Simulation summary

Task: estimate the r²SCAN's bands fitted to HSE06's (with spin-orbit coupling) result for Zn2TeS (space group R3m).
Answer: band gap of the bands used, in HSE06 with spin-orbit coupling 1.00 eV

Q: What does r²SCAN's bands fitted to HSE06's (with spin-orbit coupling) give for Al2GeS (space group I-42d)?
A: The band gap of the bands used, in HSE06 with spin-orbit coupling is 1.75 eV.

Task: estimate the r²SCAN's bands fitted to HSE06's (with spin-orbit coupling) result for InY3S6 (space group R3).
Answer: band gap of the bands used, in HSE06 with spin-orbit coupling 2.83 eV

Task: estimate the r²SCAN's bands fitted to HSE06's (with spin-orbit coupling) result for skutterudite Ge3Ir2S3.
Answer: band gap of the bands used, in HSE06 with spin-orbit coupling 1.60 eV